formula & space group & case & theory & remark & result & experimental value \\
\hline
KBi2 & Fd-3m & neutral Bi vacancy, 24-atom cell, Bi-rich & DFT-PBEsol & doubtful: it includes the strain energy of another functional's geometry & defect formation energy 1.10 eV & - \\
orthorhombic ZrO2 & Pca21 & (100) surface, 5.3 Å slab & DFT (LDA) & - & EA 4.09 eV & ZrO2 (phase not stated): electron affinity 2.4 eV \\